Calculations on a gain peak (mostly the N-C stretch of CH3 bonded to N) in the infrared difference spectrum (after less before, reacting groups only, field normal to the surface, 20 cm-1 line width) of the step Si-H* + Hf(NEtMe)4 → Si-Hf(NEtMe)3* + HNEtMe on H-terminated Si(100)-(2×1) (one H per dimer atom) (1.2 nm² cell) with r2SCAN+rVV10 (remark: not checked against measurements; this method's intensities are noisy on Si and Ge, and weak ones by twofold or more; the product may have lower forms) yield a height-matched single-line IR intensity gained per simulation cell of 7.5 km/mol. With r2SCAN+rVV10, we obtain for a gain peak (mostly the symmetric C-H stretch of CH3 bonded to N) in the infrared difference spectrum (after less before, reacting groups only, field normal to the surface, 20 cm-1 line width) of the step O-H* + SiMe2(NMe2)2 → O-SiMe(NMe2)2* + CH4 on OH-terminated amorphous SiO₂ (4.1 OH nm⁻²) (1.5 nm² cell) (remark: not checked against measurements; one small patch, and a learned potential made the glass; the product may have lower forms) a height-matched single-line IR intensity gained per simulation cell of 19 km/mol.